Simulation summary

bare Mo(110) versus hydroxylated wurtzite ZnO(0001), with 5.6 bridging OH per nm², initial uptake of MoCl5 with no inhibitor, precursor gas at 10 Pa by transition-state theory on rev-vdW-DF2//r²SCAN+rVV10 (no better than guessing on published processes) (remark: this method missed its lab check on sticking probabilities; first steps on ideal surfaces, not a film's selectivity; this approach missed its lab check on selectivity; uptake on Mo(110) may be too high; uptake on ZnO may be too high) → lg of the substrate-to-substrate uptake rate ratio, Mo(110) divided by ZnO, T = 250 °C 0.0, lg of the substrate-to-substrate uptake rate ratio, Mo(110) divided by ZnO, T = 400 °C 0.0, lg of the substrate-to-substrate uptake rate ratio, Mo(110) divided by ZnO, T = 550 °C 0.0